Computed values

Calculations on the (110) surface of tetragonal Sn$_{4}$AgSe$_{5}$ in I4/m, no. 87 (slab thickness = 6.5 Å) with PBEsol+D3 yield a work function of 4.3 eV. With PBEsol, we obtain for the (001) surface of orthorhombic NiTiSc in Pnma, no. 62 (slab thickness = 14.7 Å) a work function of 3.1 eV. With PBEsol, we obtain for the (100) surface of WRu3 in I4/mmm (3.8 Å film) a work function of 4.7 eV. Calculations on the (010) surface of orthorhombic Au$_{5}$Hf in Cmmm, no. 65 (slab thickness = 6.0 Å) with r2SCAN+SOC yield a work function of 5.0 eV. Calculations on the (001) surface of CrNi2 in I4/mmm (5.3 Å film) with BLYP yield a work function of 4.1 eV. Calculations on the (100) surface of monoclinic Cu$_{4}$Au$_{2}$Pt$_{3}$ in C2/m, no. 12 (slab thickness = 16.0 Å) with BEEF-vdW yield a work function of 5.1 eV. With r²SCAN, we obtain for the (100) surface of orthorhombic PtRh$_{2}$V in Ama2, no. 40 (slab thickness = 4.3 Å) a work function of 5.1 eV. With PBEsol, we obtain for the (10-10) surface of MgNi2In in P63/mmc (3.7 Å film) a work function of 4.5 eV. With r²SCAN, we obtain for the (010) surface of orthorhombic WTi$_{5}$Ge$_{2}$Si$_{2}$ in Cmmm, no. 65 (slab thickness = 4.4 Å) a work function of 3.8 eV. With PBEsol, we obtain for the (100) surface of tetragonal Rh$_{3}$Ir in I4/mmm, no. 139 (slab thickness = 5.7 Å) a work function of 5.2 eV. Calculations on the (100) surface of Cs2IrFCl5 in I4mm (14.2 Å film) with PBEsol yield a work function of 5.9 eV. Calculations on the (010) surface of HfCo6Ga5 in Cmmm (6.1 Å film) with HSE06 (remark: doubtful) yield a work function of 4.6 eV. Calculations on a 2D sheet of monoclinic Mo$_{2}$NbS$_{2}$Se$_{4}$ in Cm, no. 8 (1L nanosheet) with rVV10 yield a work function of 5.6 eV. With vdW-DF2, we obtain for the (100) surface of monoclinic InNiCoSb in P2$_{1}$, no. 4 (slab thickness = 14.6 Å) a work function of 4.6 eV. With HSE06, we obtain for the (100) surface of tetragonal VTi$_{2}$C$_{3}$ in I4/mmm, no. 139 (slab thickness = 6.0 Å) a work function of 3.5 eV. With LDA, we obtain for the (100) surface of tetragonal Y$_{2}$BaO$_{2}$ in I4/mmm, no. 139 (slab thickness = 7.9 Å) a work function of 1.5 eV. With r2SCAN+rVV10, we obtain for the (001) surface of TiNbCN in C2/m (15.5 Å film) a work function of 3.1 eV. With v2-sregTM, we obtain for the (110) surface of tetragonal NiNb in P4/mmm, no. 123 (slab thickness = 9.6 Å) a work function of 4.1 eV. Calculations on the (110) surface of tetragonal Ca$_{2}$SrBa$_{3}$ in P4/mmm, no. 123 (slab thickness = 6.6 Å) with r²SCAN yield a work function of 2.3 eV. With HSE03, we obtain for the (11-20) surface of hexagonal NbScC$_{2}$ in P6$_{3}$/mmc, no. 194 (slab thickness = 4.8 Å) a work function of 3.5 eV. With r²SCAN, we obtain for the (101) surface of tetragonal Ag$_{5}$HfMg$_{4}$ in P4/mmm, no. 123 (slab thickness = 12.5 Å) a work function of 3.8 eV. With PBEsol, we obtain for the (100) surface of tetragonal Mo$_{3}$WNb in I4mm, no. 107 (slab thickness = 9.5 Å) a work function of 4.1 eV. Calculations on the (001) surface of monoclinic TiZrN in C2/m, no. 12 (slab thickness = 14.8 Å) with r²SCAN yield a work function of 3.7 eV. With PBEsol, we obtain for a thin (110)-oriented layer of AlCo$_{2}$Ru (about 8 Å thick, with platinum in place of the outermost aluminum) a work function of 5.3 eV.